low-density a-InGaZnO4 model with ρ = 5.53 g·cm⁻³, In atom (bonded to 5 O; 3.08 Å from the defect) at an O vacancy (charge +2; the missing O was bonded to 3 In and 1 Ga; nearest metals Ga at 2.1 Å, In at 2.4 Å, In at 2.4 Å, In at 2.6 Å and In at 3.1 Å)
functional: HSE06 on r2SCAN geometries
remark: such values missed their lab check, which had only other elements; a learned potential made the glass
quadrupole coupling C_Q of ¹¹⁵In: -230 MHz

amorphous In-Ga-Zn-O (In:Ga:Zn = 4:1:1), In atom (bonded to 5 O at 2.08 to 2.28 Å), defect-free, quenched sample 2
functional: r2SCAN with semicore states
remark: such values missed their lab check, which had only other elements; a learned potential made the glass; the sign means little, as η is near 1
quadrupole coupling C_Q of ¹¹⁵In: 182 MHz

amorphous In-Ga-Zn-O (In:Ga:Zn = 2:1:1), In atom (bonded to 6 O at 2.11 to 2.28 Å), defect-free, quenched sample 1
functional: r2SCAN with semicore states
remark: such values missed their lab check, which had only other elements; a learned potential made the glass
quadrupole coupling C_Q of ¹¹⁵In: 236 MHz

amorphous In-Ga-Zn-O (In:Ga:Zn = 2:2:1), In atom (bonded to 5 O at 2.08 to 2.58 Å), defect-free, quenched sample 5
functional: DFT (r2SCAN)
remark: such values missed their lab check, which had only other elements; a learned potential made the glass
quadrupole coupling C_Q of ¹¹⁵In: -194 MHz
field-gradient asymmetry η: 0.32